Simulation summary

ordered Ga₀.₂₅Al₀.₇₅P in P4̄3m, P-site Cl (ClP), alloy with an ordered atomic arrangement; DD-RSH-CAM (remark: this charge state isn't settled); shortest Cl–Al bond length, q = +1 2.46 Å; distance of the Cl atom from the lattice site, charge +1 0.18 Å; shortest Cl–Al bond length, q = 0 2.30 Å; distance of the Cl atom from the lattice site, charge 0 0.94 Å
ordered Sc₀.₁₂₅Al₀.₈₇₅N in Cm, Cl interstitial (Clᵢ), alloy with an ordered atomic arrangement; DD-RSH-CAM (remark: the guest may have taken a host atom's site; this charge state isn't settled); shortest Cl–Al bond length, q = +4 2.30 Å